Calculated properties

| Compound | Space group | Functional | Remark | Formation energy from the elements [eV atom⁻¹] |
|---|---|---|---|---|
| orthorhombic calcium hafnium thorium bromide (Ca2HfThBr12) | Pmm2 | r2SCAN+D3(BJ) | - | -2.08 |
| WMoS<sub>2</sub>Te<sub>2</sub> | P-3m1 | r2SCAN+rVV10 | - | -0.56 |
| Sr<sub>2</sub>CaRuO<sub>6</sub> | Fm-3m | SevenNet-0 (machine-learned potential) | not the ground state | -2.17 |
| SnSi | P6<sub>3</sub>/mmc | OFR2 | doubtful: it includes the strain energy of another functional's geometry | 0.10 |
| Hf<sub>2</sub>TaSe<sub>6</sub> | R-3 | rev-vdW-DF2 | - | -1.14 |
| CsK3Au4 | Im-3m | PET-OMAD-S+D3(BJ) (machine-learned potential) | - | -0.07 |
| La<sub>3</sub>Fe<sub>2</sub>N<sub>3</sub>P<sub>2</sub> | I4/mmm | r2SCAN+rVV10 | - | -1.31 |
| triclinic iridium ditelluride | P-1 | r2SCAN | - | -0.31 |